{"compound": "Si: silicon with 1 B and 2 Sb added, and 2 Si removed, structure fb6786", "method": "PBEsol", "total energy change from the initial state [eV]": -0.09}